compound & space group & case & functional & result \\
\hline
monoclinic Ba2ScBiO2Te3 & Cm, #8 & - & r2SCAN & formation enthalpy -2.00 eV per atom \\
tetragonal CrAg2 & I4/mmm, #139 & - & HSE06 & atomic volume 17.8 Å3/atom \\
orthorhombic AsO2 & Pmna, #53 & under 1.5 GPa pressure & HSE06+D3(BJ) & calculated band gap 0.00 eV \\
orthorhombic Ir2Rh4Al3Sn3 & Pmmm, #47 & - & r2SCAN & formation enthalpy -0.59 eV per atom \\